DFT results

Q: What does r²SCAN give for Ca24RhRu5O36 in P-3 (remark: the magnetic order is undecided)?
A: The net spin moment is 0.03 Bohr magnetons per atom.

Q: What does r²SCAN give for the (011) surface of La6Ir3Ga in Amm2?
A: The surface energy σ is 0.76 J/m^2.

Task: estimate the optB86b-vdW result for Ba2Zn in I4/mmm, tetragonal.
Answer: computed energy gap 0.00 eV

Task: estimate the HSE06 result for Zn3MoN4 in Pmn2_1, orthorhombic.
Answer: net spin moment 0.00 Bohr magnetons per atom

Q: What does HSE06 give for CaAg2O4 in I4_1/a, tetragonal?
A: The net spin moment is 0.00 Bohr magnetons per atom.

Q: What does r²SCAN give for Co5Ga3 in Cmmm, orthorhombic?
A: The signed spin polarisation of the current (majority +, minority −) is 97 %, the minimum plasma energy ħω_p over all directions is 4.44 eV, the maximum plasma frequency over all directions is 5.03 eV, the resistivity × mean free path (ρλ) is 15.4 10⁻¹⁶ Ω m², the resistivity times electron mean free path along the axis where the product is smallest is 14.3 10⁻¹⁶ Ω m² and the highest ρλ among the transport axes is 17.2 10⁻¹⁶ Ω m².

Q: What does PBEsol give for the (11-20) face of MoTe in P6_3/m, hexagonal?
A: The surface energy σ is 0.06 J/m^2.

Task: estimate the r2SCAN+rVV10 result for the (10-10) face of Na6MgO4 in P6_3mc, hexagonal.
Answer: surface energy σ 0.62 J/m^2